We ran r²SCAN on Lu2Au2In (space group P4/mbm) and found that its In quadrupolar coupling constant CQ (absolute value) is 134 MHz and its highest nuclear quadrupole resonance frequency of indium is 22.4 MHz.
When Co₂Y₃ (space group Pnnm, no. 58) is calculated with r²SCAN, the relative change in magnetic moment per unit volumetric strain, (dM/M)/(dV/V) is 1.18 and the K is 55.3 GPa.
We ran r2SCAN+rVV10 on AgTe₃ (space group Im-3m, no. 229) and found that its ⟨q_Bader⟩(Ag) is 0.22 e and its ⟨q_Bader⟩(Te) is -0.07 e.
When Br₆Na₂Ru (space group P2₁/c, no. 14) is calculated with r2SCAN+rVV10, the average volume per atom is 26.5 Å3/atom.
When Mo₃NbVW (space group P2₁/m, no. 11) is calculated with r²SCAN, the volume-normalised absorption cross-section of a small spherical particle in water over 400–700 nm is 10 μm²/μm³ and the volume-normalised absorption cross-section of a small spherical particle in water over 700–1350 nm is 3.8 μm²/μm³.
We ran r²SCAN on La2SeF4 (space group P42/mnm) and found that its ⟨q_Bader⟩(La) is 2.23 e, its ⟨q_Bader⟩(Se) is -1.22 e and its ⟨q_Bader⟩(F) is -0.81 e.
We ran r2SCAN+U on Cr₂O₁₂RuSr₆ (space group P-1, no. 2) and found that its m*_DOS (electrons) is 7.9 m0, its effective conduction band density of states (300 K) is 5.6e+20 per cm³, its energy separation to the next conduction band of the same spin is 0.76 eV, its energy offset to the CBM of the other spin channel is 2.06 eV, its effective mass (holes) is 3.4 m0 and its hole DOS mass mdh is 2.1 m0.
When Ba₆PtRhSr₂ (space group Fm-3m, no. 225) is calculated with r²SCAN, the density of states at the Fermi level is 0.93 per eV per atom.